Task: estimate the rSCAN result for ordered Zr₀.₅Ti₀.₅O₂ [Pmmm] (uniaxial [010] strain of +2.4%).
Answer: directionally averaged hole effective mass (harmonic mean) 2.559 m0

Task: estimate the HISS result for Pu₂Pt₂Ge [P4/mbm] (remark: not the ground state).
Answer: density of states within about 0.2 eV of the Fermi energy 0.386 states/eV per atom, spin polarization near EF 25.34 % and largest on-site spin moment 4.715 Bohr magnetons

Q: What does r²SCAN give for Ba₂Pd₃SiZn₄ [C222]?
A: The volume is 21 A^3/atom.

Q: What does PBEsol+SOC give for Fe5Pt4Co [P4/mmm]?
A: The magnetization M is 1.8 Bohr magnetons per atom.

Task: estimate the rVV10 result for SrRuAs [P4/nmm].
Answer: density 5.736 g/cm^3, mean nearest-neighbor separation 2.747 angstrom, a 4.216 angstrom, lattice constant c 8.587 angstrom and average of the 8 shortest interatomic distances from the Sr site 3.318 angstrom

Q: What does GGA-PBEsol give for FeGaO₄ [I4₁md]?
A: The volume is 9 A^3/atom.

Q: What does PET-OMAD-S (machine-learned potential) give for Ti₄VGe₃ [I4/mcm] (uniaxial [110] strain of +1.2%)?
A: The strain energy is 1.645 meV per atom and the axial stress under uniaxial loading (tensile positive) is 2.917 GPa.

Task: estimate the HSE result for Y₂ScAlO₆ [R-3].
Answer: calculated direct band gap 6.021 eV and optical transition energy (median) 10.32 eV

Q: What does GGA-PBEsol give for PbCd₂SnSe₄ [Pmmm]?
A: The density of states within about 0.2 eV of the Fermi energy is 0.170 states/eV per atom.

Q: What does r²SCAN give for TaRhCoPt [Pmmm] (-0.5% uniaxial strain along [001])?
A: The density of states within about 0.2 eV of the Fermi energy is 0.295 states/eV per atom, the mean Fermi velocity ⟨vF⟩ is 3.899 10⁵ m/s, the spin polarization near EF is -64.15 %, the largest on-site spin moment is 1.212 Bohr magnetons, the strain energy is 0.328 meV per atom and the axial stress under uniaxial loading (tensile positive) is -1.459 GPa.

Q: What does PET-OMAD-S (machine-learned potential) give for LuPd₄ [I4/m]?
A: The volume is 16 A^3/atom.

Q: What does GGA-PBEsol give for BiHfZr2N4 [P2/m]?
A: The density of states within about 0.2 eV of the Fermi energy is 0.344 states/eV per atom, the VRH shear modulus G is 102.1 GPa, the aggregate Young's modulus Y (VRH) is 260.9 GPa, the Voigt-Reuss-Hill Poisson ratio ν_VRH is 0.277, the longitudinal wave velocity of the polycrystalline aggregate is 5.732 km/s and the isotropic aggregate VS is 3.183 km/s.